Calculated properties

formula & space group & functional & result \\
\hline
tetragonal AsSeTh & #129 & r²SCAN+rVV10, from the optical spectrum & plasma frequency ω$_{p}$ of the free electrons 5.04 eV \\
rhombohedral Ca$_{3}$GeTe$_{4}$ & #160 & r2SCAN & high-frequency dielectric constant ε$_{∞}$ (r2SCAN) 8.21 \\